{"formula": "Nb2CoO6", "sg": "C2/m, #12", "xc": "HSE06", "calculated band gap [eV]": 2.76}
{"formula": "KLiMgS2", "sg": "C2/m", "xc": "HSE06", "calculated band gap [eV]": 4.05}
{"formula": "MoNi2Pd5", "sg": "Pbam", "xc": "r2SCAN", "calculated band gap [eV]": 0.00}
{"formula": "ZrHfSi2O8", "sg": "I-4m2, #119", "xc": "GW (G0W0@r2SCAN)", "calculated band gap [eV]": 7.46}
{"formula": "Au3Pd2Ca4", "sg": "P-3m1, #164", "xc": "r2SCAN", "calculated band gap [eV]": 0.00}
{"formula": "CdCu2Nd2", "sg": "P4/mbm, #127", "xc": "r2SCAN", "remark": "4f levels left out", "calculated band gap [eV]": 0.00}
{"formula": "CuPbCsS2", "sg": "P2/c, #13", "xc": "HSE06", "calculated band gap [eV]": 1.66}
{"formula": "RbTlSe2O8", "sg": "R-3, #148", "xc": "r2SCAN", "calculated band gap [eV]": 2.67}